First-principles data

| compound | space group | functional | computed E_gap [eV] |
|---|---|---|---|
| YNiBeB | Cmcm | r2SCAN | 0.00 |